Computed values

FrAg2CuSe2 (space group C2/m) by HSE06 => theoretical bandgap 2.61 eV
Ba1 Bi3 Pd1 (space group No. 31) by r2SCAN+rVV10 => theoretical bandgap 0.00 eV
Ba1 Bi2 O4 (space group No. 166) by HSE06 => theoretical bandgap 3.16 eV
Hf1 Pt3 Si4 Y2 (space group No. 115) by HSE06 => theoretical bandgap 0.00 eV
Ac2 La1 Np1 O8 (space group No. 10) by HSE06 => theoretical bandgap 2.12 eV
CuMgO2 (space group Cmmm) by r2SCAN+U => theoretical bandgap 0.00 eV
alpha-Co2P2O7 (space group P21/c) by HSE06 => theoretical bandgap 4.66 eV
C4H14CaN2O7 (space group P-1) by r2SCAN+rVV10 => theoretical bandgap 4.99 eV